Simulation summary

Formula  Symmetry  System  Functional  Remark  Result
intermetallic AgCu6  Immm, orthorhombic  -  DFT (r2SCAN)  -  lattice constant a 2.646 Å; lattice constant b 3.474 Å; lattice constant c 18.77 Å; density 9.415 g/cm³; mean distance to the nearest neighbour 2.529 Å; shortest distance between two atoms 2.508 Å
rubidium potassium sulfide RbKS  Pnma, orthorhombic  arsenic incorporated on the sulfur sublattice, 1 out of 8  hybrid DFT (HSE06)  -  lattice constant a 8.321 Å; lattice constant b 5.073 Å; lattice constant c 9.594 Å; mean distance from the doped site to its 9 nearest neighbours 3.499 Å; change in volume per atom 2.692 %
Ca5Zn3  Fmmm  Mg substituting for Zn (site 2 of 3), 1 in 12  DFT (r2SCAN)  -  lattice constant a 11.03 Å; lattice constant b 11.05 Å; lattice constant c 15.71 Å; mean distance from the doped site to its nearest neighbour 2.670 Å; change in volume per atom 1.627 %
lithium lanthanum iron oxide LiLa2FeO6  R-3, rhombohedral  platinum incorporated on the lithium sublattice, 1 out of 4  DFT (r2SCAN)  not the ground state  lattice constant a 5.545 Å; lattice constant c 13.24 Å; mean distance from the doped site to its 6 nearest neighbours 1.996 Å; change in volume per atom 4.799 %
Ag3PO4  P-1, triclinic  -  DFT (r2SCAN)  -  lattice constant a 4.943 Å; lattice constant b 5.572 Å; lattice constant c 9.321 Å
In7GaSe4S4  P1  -  rVV10  -  lattice constant a 3.985 Å; lattice constant b 6.920 Å; lattice constant c 17.00 Å
manganese tin antimonide Mn4SnSb3  P-6m2, hexagonal  -  DFT-PBEsol  -  lattice constant a 3.995 Å; lattice constant c 10.83 Å
intermetallic Rh3In  I4/mmm, tetragonal  nickel incorporated on the rhodium sublattice (site 2 of 2), x_Ni = 16.7%  DFT (r2SCAN)  -  lattice constant a 3.921 Å; lattice constant c 7.688 Å; mean distance from the doped site to its 12 nearest neighbours 2.748 Å; change in volume per atom -1.939 %